Simulation summary

Mo2C in #60, Pd_C by r²SCAN -> Pd Bader charge -0.93 e, local magnetic moment on Pd 0 μ_B, relaxation volume 14.4 Å3, shortest palladium-molybdenum distance 2.31 Å
clean β-Ga2O3(010) surface, C atom (in C3H9Si; bonded to 3 H and Si; one of 3 alike) of reacted SiMe3Cl (split into C3H9Si (on O) and Cl (on Ga)), 0.73 nm⁻² coverage by HSE06 ΔSCF on r2SCAN+rVV10 geometries (remark: its lab check passed, but had no case like this; the surface is metastable, as it has a lower form; other products may be lower) -> C 1s binding energy (referenced to the vacuum level of the adsorbate-free surface, calibrated to one measured line) 289.86 eV
WO(C2H5)Cl3* + H* → WOCl3* + C2H6* on W(110) by harmonic transition-state theory on rev-vdW-DF2 (remark: this method missed its lab check on barriers; a lower path, on which other bonds change too, may exist; the barrier may be far too high, as the path may not begin at the reactant's lowest pose) -> common logarithm of the rate constant of the forward reaction in s⁻¹ per site, at 200 °C and unit coverages -1.2, common logarithm of the rate constant of the forward reaction in s⁻¹ per site, at 300 °C and unit coverages 1.3, common logarithm of the rate constant of the forward reaction in s⁻¹ per site, at 400 °C and unit coverages 3.1, log10 of the reverse rate coefficient in s⁻¹ per surface site at 300 °C, for unit coverages of the reacting species -0.8
amorphous InGaZnO_x (In/Ga/Zn molar ratio 1/4/1), O atom (bonded to 2 Ga and 1 Zn; 3.99 Å from the defect) at an O vacancy holding one H (charge -1; as H on metal; the missing O was bonded to 1 In and 2 Ga; nearest metals Ga at 1.8 Å, Ga at 2.0 Å, In at 2.5 Å, Zn at 3.3 Å and Ga at 3.4 Å) by r²SCAN (remark: such values missed their lab check; a learned potential made the glass; it may ionize in a larger cell; metals trap two of the electrons, and in HSE06 such forms are almost never as stable as charge +1) -> NQCC C_Q for ¹⁷O 5.69 MHz, EFG tensor asymmetry 0.47
Cl interstitial in low-density amorphous InGaZnO4 (4.75 g/cm³), site where it sits as a chloride ion in charge state -1, Cl bonded to In at 2.60 Å and Zn at 2.71 Å, EF at the CBM, relative to ½Cl2 by HSE06 (relaxed in HSE06) (remark: a learned potential made the glass; not checked against measurements; one site in one model) -> E_f (q = -1) -1.51 eV
gaseous HfCpH, name: (cyclopentadienyl)hydridohafnium by G0W0@ωB97X-D3(BJ)//ωB97X-D3(BJ) (remark: not checked against measurements; a ground state's spin is unsure; spin-contaminated; a structure keeps a stray imaginary mode) -> binding energy of occupied level 7 counted down from the HOMO, degenerate levels counted once 18.0 eV, binding energy of occupied level 8 counted down from the HOMO, degenerate levels counted once 18.4 eV, binding energy of occupied level 9 counted down from the HOMO, degenerate levels counted once 22.9 eV, binding energy of occupied level 10 counted down from the HOMO, degenerate levels counted once 27.4 eV
Pt diffusion along the Ir(111)/Ti-terminated TiN(111) coincidence interface, domain-matched at 16:13 surface unit cells, 13.9° twist, TiN carrying strains of 0.8% and 0.8% by PBEsol (remark: the same calculation in r2SCAN missed its lab check; an idealized interface; metastable, as the host can rebuild around the defect) -> substitutional platinum–iridium vacancy pair energy relative to the most stable platinum state there 1.34 eV
bare Ta(110), surface Ta atom (bonded to H and 10 Ta, and to C and Si of the adsorbate; 0.2 Å above the adsorbate-free surface's top heavy atom) beside reacted SiHMe3 (split into C3H9Si (on Ta) and H (on Ta)), coverage 0.81 per nm² by PBEsol ΔSCF on r2SCAN+rVV10 geometries (remark: its lab check passed, but had no case like this; other products may be lower) -> binding energy of the Ta 4f7/2 photoemission line (zero at the Fermi level, calibrated using one measured line) 22.08 eV, ΔBE(Ta 4f7/2) vs. the substrate peak 0.52 eV
the reaction RhCl(PF3)2* + B* → Rh(PF3)2* + BCl* on Rh(100) by harmonic transition-state theory on RPBE//rev-vdW-DF2 (remark: a bond is so stretched that an adsorbate may be little more than its pieces; the barrier may be far too high, as the path may not begin at the reactant's lowest pose) -> common logarithm of the rate constant of the forward reaction in s⁻¹ per site, at 200 °C and unit coverages 4.7, common logarithm of the rate constant of the forward reaction in s⁻¹ per site, at 300 °C and unit coverages 6.1, common logarithm of the rate constant of the forward reaction in s⁻¹ per site, at 400 °C and unit coverages 7.0
V_N–2H complex near the interface of Si3N4 on the polar GaN faces, 6.0 Å deep in GaN, interface 2, N-face (000-1) GaN/Si3N4 by HSE06 (remark: one site in one model; its depth differs with its charge) -> total spin magnetisation in charge state +2 1 μ_B, peak single-atom spin from Hirshfeld population analysis, on Ga, in the +2 charge state 0.25 μ_B
baddeleyite (ZrO2), (Al_Zr–Hf_Zr) defect complex, charge 0, spin 1/2, about C1 symmetry, nucleus: Zr with 7 O at 2.05 to 2.32 Å, 2.32 Å from the atom with the most spin by DD-PBE0 on HSE06 geometries (remark: a lower, rearranged state exists) -> ⁹¹Zr quadrupole coupling constant CQ -38.1 MHz, spin density integrated over the atom's Voronoi cell -0.011 electrons
Ru at the Σ11 STGB (boundary plane (332), tilt axis [1-10]) in fcc Cu, substitutional solute on the Cu site, 0.83 atoms nm⁻² by r2SCAN + Landauer transport (remark: this method missed its lab check on pure metals' clean boundaries; may not be converged) -> segregation-induced change in GB specific resistance 0.106 fΩ m², Sharvin-corrected specific resistance 0.288 fΩ m², average electron reflection coefficient 24.4 %, area-normalised Landauer conductance, G/A 0.8478 ×10¹⁵ S/m²
the gas-phase dissociation As(OH)(OiPr)2 → As(OiPr)2 + OH by B2GP-PLYP-D3(BJ)//ωB97X-D3(BJ) (remark: not checked against measurements) -> bond dissociation energy (BDE) at 0 K 3.85 eV
clean GaP(001)-2×4 with mixed dimers, reaction PH2C(CH3)3(g) → PHC(CH3)3* + H* (dissociative adsorption; PHC(CH3)3 goes to the Ga atom and H to the P atom) at the two atoms of one dimer (bare Ga and bare P), 2.36 nm² cell by rev-vdW-DF2//r2SCAN+rVV10 (remark: r2SCAN+rVV10 missed its lab check on barriers) -> transition-state energy above the adsorbed reactants 1.01 eV, energy of the transition state with respect to the infinitely separated reactants 0.04 eV, reverse barrier 0.96 eV
Si(111), with one H on each top Si atom, etch step (*Si)SiH2F + H(g) → *Si• + SiH3F(g) (H• breaking the last Si-Si back bond), 1.15 nm² cell by RPBE//r2SCAN+rVV10 (remark: r2SCAN+rVV10 missed its lab check on barriers; no saddle was found; semilocal DFT tends to lower or remove radicals' barriers) -> overall barrier height (greatest energy of any state above any preceding one, desorption steps included) 0.02 eV
alpha-Al2O3, (C_O–Ga_Al) defect complex, energetically preferred configuration in each charge state by HSE06 (remark: not checked against measurements) -> E(−/2−) - E_VBM 5.25 eV, ∂(ε(-1/-2) − E_VBM)/∂P 33 meV/GPa, pressure derivative of the (-1/-2) level depth below the conduction-band minimum 19 meV/GPa
shorted MIM capacitor with a wurtzite Al0.67Sc0.33N(0001) dielectric and W(110) electrodes, 8 cation planes thick, ordered alloy with zigzag chains of the rarer cation, bcc W strained to fit the film, abrupt single-domain model, with 1 N added for each outermost cation at its top interface, polarized away from the top interface by PBEsol on r2SCAN+rVV10 geometries (remark: not checked against measurements; an electrode reconstructed) -> out-of-plane electric field Ez inside the film (negative if antiparallel to P) -5.6 MV/cm
HfO2, O recoil, monoclinic baddeleyite lattice (a < b < c, β = 99°), single 42.8 eV recoil of an atom with 4-fold Hf coordination, simulation box of 192 atoms at 0 K, initial velocity roughly 3° from [100] and 61° from the vector to a bonded neighbor, along a line passing 1.1 Å from the O atom 2.8 Å in front by HSE06 on r2SCAN geometries (remark: not checked against measurements) -> maximum potential energy along the trajectory relative to the perfect crystal 30.48 eV
dissociation of MoO2Cl2* into MoO2Cl* and Cl* on the Si-terminated (112) surface of tetragonal MoSi2 precovered with 8.1 Cl atoms/nm², slab area 1.24 × 10⁻¹⁴ cm² per cell by RPBE//rev-vdW-DF2 (remark: the layer has a lower arrangement that the search missed; the surface itself rearranges; the layer rearranges into a higher form than its reference, and a lower one may exist; may include a further rebuilding of the surface; any barrier to entering the layer is left out; no saddle was found on the path) -> peak energy of the proposed reaction pathway with respect to the gaseous reactant 2.21 eV
amorphous InGaZnO_x (In/Ga/Zn molar ratio 2/1/3), O atom (bonded to 1 In and 2 Zn; 3.13 Å from the defect) at interstitial H (charge +1; as a hydroxyl; nearest metals In at 2.5 Å, Zn at 2.6 Å, In at 2.6 Å, Zn at 2.7 Å and Zn at 2.8 Å) by r²SCAN (remark: such values missed their lab check; a learned potential made the glass) -> NQCC C_Q for ¹⁷O 3.98 MHz, EFG tensor asymmetry 0.19
amorphous InGaZnO_x (In/Ga/Zn molar ratio 5/1/3), O atom (bonded to 2 In and 1 Zn; 3.05 Å from the defect) at an O vacancy with one H 3.0 Å away (charge -1; as H on metal; the missing O was bonded to 1 Ga and 2 Zn; the metals nearest to the vacant site are Ga at 1.6 Å, Zn at 1.7 Å, Zn at 2.0 Å, Zn at 3.0 Å and Zn at 3.2 Å) by HSE06 on r2SCAN geometries (remark: such values missed their lab check; a learned potential made the glass; it may ionize in a larger cell; metals trap two of the electrons, and in HSE06 such forms are almost never as stable as charge +1) -> NQCC C_Q for ¹⁷O 5.92 MHz
amorphous SiO2 network averaging 1/6 OH group per Si atom (model stoichiometry Si36O75H6), reaction Si-OH + CH3OH → Si-OCH3 + H2O of one molecule with one Si-OH bond, at one 1.62 Å bond picked for a low product, with the attacked Si bonded to 4 O, and the leaving O to 1 H and 1 Si at an angle of 115° to the bond, at the transition state by r2SCAN+rVV10 (remark: the glass is a bond-switching model) -> magnitude of the imaginary frequency with all other glass atoms fixed 804 1/cm, Si(attacked)–O(leaving) distance 1.80 Å, r(Si_attacked–O_molecule) 1.82 Å, O(molecule)–H(transferred) distance 1.32 Å, distance d(O–H) between the leaving and transferred atoms 1.13 Å
rutile SnO2 in P42/mnm, P on O's site, charge +3, P relaxed off the site, like an interstitial beside a vacancy, no free-carrier scattering, 1e20 defects/cm³, averaged over directions by r2SCAN + T-matrix and Boltzmann transport (remark: this method missed its lab check on dopants that give free carriers; the defect's scattering is probably a little low) -> κL at 200 K 26.8 W/(m·K), κL at 400 K 16.8 W/(m·K), κL at 600 K 12.6 W/(m·K)
single Fe adatom at a close-packed step of Ir(100) by r2SCAN+rVV10 -> first-neighbour Ir distance at the step foot 2.48 Å, QTAIM charge at the foot of the step 0.75 e, magnitude of the Hirshfeld spin moment at the step's foot 3.49 μ_B
TaSi2 in #180, osmium impurity atoms dissolved, chemical-potential range limited by precipitation of the pure elements or by vacancies forming spontaneously, without other compounds as competing phases by r²SCAN (remark: not checked against measurements) -> Q_int (equilibrium, Ta-rich, from the most stable site) 4.28 eV, Q_int (equilibrium, Si-rich, from the most stable site) 5.65 eV
TaN in #225, isolated 0.66 nm thick (100) slab, at 300 K, for charge transport in the [011] direction in a slab of 3 atomic planes by PBEsol + non-self-consistent spin-orbit coupling on rescaled r2SCAN geometries (remark: not checked against measurements) -> Sharvin conductance per unit width 12.8 G₀/nm, G_ballistic/A 1.51 ×10¹⁵ S/m², conductance per unit cross section relative to bulk in the ballistic limit 0.957, σ/σ_bulk (same constant τ) 0.631
α-cristobalite SiO2(101) with 4.9 single silanols per nm², band of the Hf-O stretch of OH bonded to Hf (mixed with the motion of the slab's own bonds; the highest in wavenumber of 3 such; one mode per cell) at the reacting site before the step Hf-O-H* + GaMe3 → Hf-O-GaMe2* + CH4 (earlier: HfCl4 binds at O-H and loses Cl as HCl, then H2O replaces the grafted group's Cl with OH, releasing HCl (three times)), 1.6 nm² cell by r2SCAN+rVV10 (remark: not checked against measurements; less sure, as it couples to atoms that were held) -> infrared intensity I⊥ (per cell, field perpendicular to the surface plane) 98 km/mol
the reactant complex of the gas-phase protolysis HfCl4 + PH3 → Hf(PH2)Cl3 + HCl, singlet by PW6B95-D3(BJ)//ωB97X-D3(BJ) (remark: not checked against measurements) -> enthalpy relative to the separated reactants at 298 K -40.8 kJ mol⁻¹
GaAs in #216, substitutional Ni on the Ga site at the Ga core of the undissociated 60° dislocation, Burgers vector 1/2⟨110⟩, line along ⟨110⟩, glide plane (111), core structure: glide set, with a 5/7 ring and a single period, one defect per 16.0 Å of line by HSE06 on r2SCAN geometries (remark: not checked against measurements) -> lowest-formation-energy charge state in the dislocation core, EF at midgap -1 e, most stable charge state in the bulk with the Fermi level at mid-gap -1 e, ε(0/-1) − E_VBM in the bulk 0.11 eV, ε(-1/-2) − E_VBM in the bulk 1.26 eV
non-crystalline Na2Si2O5, reaction Na-O + H2 → Na-H + H-O of one molecule with one Na-O bond, min. found across such bonds by r2SCAN+rVV10 (remark: this method missed its lab check on reaction energies; a learned potential made the glass; the search is unsure in glasses with a metal; the attacked bond doesn't fully break) -> net reaction energy E_rxn (reference: molecule in vacuum and empty glass matrix, negative values favorable) 0.52 eV
reaction Ru(dmbd)(CO)3* → Ru(CO)3* + dmbd* on Al-terminated RuAl(100) precovered with 22.3 Ru per nm², 1.61 nm² cell, dmbd: 2,3-dimethylbutadiene by harmonic transition-state theory on rev-vdW-DF2 (remark: this method missed its lab check on clean surfaces' barriers; an adsorbed state may be short-lived; it may split as it lands; the surface itself rearranges; the layer rearranges into a higher form than its reference, and a lower one may exist; the search may have missed a lower arrangement of the layer; no saddle was found on the path; may be too fast, as any rise to the separated fragments isn't counted) -> log10 of the forward rate constant in s⁻¹ at 200 °C 12.1, log10 of the forward rate constant in s⁻¹ at 300 °C 12.4, log10 of the forward rate constant in s⁻¹ at 400 °C 12.5
amorphous In-Ga-Zn oxide (In:Ga:Zn = 1:3:6), O atom (bonded to 1 Ga and 2 Zn; to 1 In, 1 Ga and 1 Zn without the defect; 3.77 Å from the defect) at an O vacancy (charge +2; the missing O was bonded to 2 Ga and 2 Zn; nearest metals Zn at 2.1 Å, Ga at 2.5 Å, Zn at 2.5 Å, Ga at 3.3 Å and Ga at 3.3 Å) by HSE06 on r2SCAN geometries (remark: such values missed their lab check; a learned potential made the glass; includes a lasting rearrangement of the glass) -> NQCC C_Q for ¹⁷O 4.77 MHz